Simulation summary

Task: estimate the MS-PBEl result for Al5WTi2 (space group No. 47).
Answer: V/N 15.7 A^3/atom

Q: What does SevenNet-l3i5+D3(BJ) (machine-learned potential) give for In6NP4As (space group R3) (+1% biaxial strain in the (0001) plane)?
A: The V/N is 24.1 A^3/atom.

Task: estimate the HSE06 result for NiCaAsN (space group No. 129).
Answer: V/N 14.7 A^3/atom

Task: estimate the PBEsol result for YSH (space group No. 194) (biaxially strained by +2% in the (11-20) plane).
Answer: V/N 15.0 A^3/atom